Simulation summary

GLLB-SC run on W2Mo3S6Se4 (Cm), sheet, 1 layer finished: calculated Eg (direct) = 2.183 eV
r²SCAN run on tetragonal NiPdCoMn (P4_2/mmc), Au atom occupying a Co lattice site (AuCo), 1 in 8 finished: cell parameter a = 3.756 Å, cell parameter along the c axis = 7.348 Å, average distance from the impurity site to the 12 nearest atoms = 2.692 Å, relative change in volume per atom = 1.299 %
r²SCAN run on monoclinic ordered Mg0.75Zn0.25O (C2/c), Na atom occupying a Mg lattice site (NaMg) (site 2 of 2), 1 in 12 (remark: doubtful: the moment doesn't fit the electron count, so bands are partly filled on this k-mesh) finished: calculated maximum bandgap in the neighbourhood of the Fermi energy = 3.861 eV, calculated energy gap between occupied and unoccupied states = 0.000 eV
LDA run on cubic IrNbTaTi (F-43m), neutral Ti vacancy (VTi), 32-atom cell finished: density of states within about 0.4 eV of the Fermi energy = 0.834 states/eV per atom
HSE06 run on Cd3SSeTe (Cc), (010) surface, 3.8 Å film finished: mean distance to the closest neighbouring atom = 2.557 Å, slab thickness between the outermost nuclei = 2.475 Å, shortest interatomic distance d_min = 2.467 Å
r²SCAN+rVV10 run on rhombohedral Ni3Si4 (R-3m), (11-20) surface plane, 9.0 Å film (remark: doubtful: it includes the strain energy of another functional's geometry) finished: surface energy γ = 1.99 J/m2
r²SCAN run on cubic ZnCuAuRh (F-43m), (110) surface plane, 10.6 Å film finished: mean distance to the closest neighbouring atom = 2.580 Å, slab thickness between the outermost nuclei = 8.745 Å, shortest interatomic distance d_min = 2.528 Å
HSE06 run on orthorhombic MoCaSr2N4 (Pmn2_1), neutral Ca antisite on the Sr site (CaSr), 32-atom cell, from the pure elements finished: ΔEf = -0.33 eV